Simulation summary

Task: estimate the HISS result for La2TiNbGe2 (space group P-4m2) (+2% biaxial strain in the (001) plane, other dimensions held).
Answer: density of states within about 0.2 eV of the Fermi level 0.497 states/eV per atom, energy relative to the unstrained cell 12.14 meV/atom and mean in-plane stress, positive in tension 3.831 GPa

Q: What does DFT-PBEsol give for CoCuAl₂ (space group Imm2)?
A: The density of states within about 0.2 eV of the Fermi level is 0.358 states/eV per atom, the mean Fermi velocity is 4.780 10⁵ m/s, the shear modulus (Hill average) is 50.85 GPa, the Young's modulus (Hill average) is 137.8 GPa, the Poisson's ratio (Hill average) is 0.355 and the longitudinal speed of sound in a polycrystal is 6.127 km/s.

Task: estimate the DFT-r2SCAN result for ScRh₂NiB (space group P4/mmm) (-1.5% equibiaxial strain in (110)).
Answer: density of states within about 0.2 eV of the Fermi level 0.055 states/eV per atom, energy relative to the unstrained cell 6.453 meV/atom and mean in-plane stress, positive in tension -5.360 GPa

Task: estimate the OFR2 result for ScBiS₂ (space group C2/c).
Answer: density of states within about 0.2 eV of the Fermi level 0.128 states/eV per atom